When the initial uptake of RuO4 after the inhibitor butanethiol (100 Pa; a layer with a one-molecule gap in each cell wherever it stays) on bare TiN(100) substrate compared with an amorphous Si3N4 substrate exposing 4.3 NH2 and 4.3 NH sites per nm² (precursor supplied at 10 Pa) is calculated with transition-state theory on r2SCAN+rVV10 (no better than guessing on published processes) (remark: this method missed its lab check on sticking probabilities; first steps on ideal surfaces, not a film's selectivity; one patch of a glass that a learned potential made; the limits are for a further step that takes 1 s or no time; the slab has a lower form; this approach missed its lab check on selectivity; uptake on TiN(100) is rough), the lower bound on log10 of the TiN(100):Si3N4 uptake-rate ratio at 150 °C is 7.2, the lower bound on log10 of the TiN(100):Si3N4 uptake-rate ratio at 250 °C is 6.2, the lower bound on log10 of the TiN(100):Si3N4 uptake-rate ratio at 350 °C is 5.3, the upper bound of the log10 uptake-rate ratio of TiN(100) to Si3N4 at 150 °C is 10.2, the upper bound of the log10 uptake-rate ratio of TiN(100) to Si3N4 at 250 °C is 8.5 and the upper bound of the log10 uptake-rate ratio of TiN(100) to Si3N4 at 350 °C is 7.3.